First-principles data

Z-phase TaCrN by HSE12s -> calculated band gap 0.00 eV
ordered La₃CuSi₀.₅Ge₀.₅Se₇ (space group P3), -1.2% uniaxial strain along [1-100] by DFT-r2SCAN (remark: doubtful: the cell may not be fully relaxed; without LO-TO splitting) -> ω_max(Γ) 435 cm^-1